Computed values

interstitial F in amorphous InGaZnO4 of low density (5.24 g/cm³), charge -1, as a fluoride ion, with F bonded to In at 2.27 Å, In at 2.29 Å, In at 2.32 Å by r2SCAN (remark: a learned potential made the glass) -> highest harmonic LVM wavenumber of the defect in a rigid host 295 cm-1, net Bader charge of that fluorine atom -0.80 e